formula, case, theory, remark, mean length of the stretching bonds [Å], Cartesian force constant between the bond's two atoms (along the bond) [eV/Å²], share of the named motion in the band [%]
α-cristobalite SiO2(101) with 4.9 single silanols per nm², "band of the C-C stretch of CH2 bonded to C and N (2 modes per cell) at the reacting site after the step O-H* + SiMe3(NC4H8) → O-SiMe2(NC4H8)* + CH4, 1.6 nm² cell", r2SCAN+rVV10, the product may have lower forms, 1.534, 16.2, 20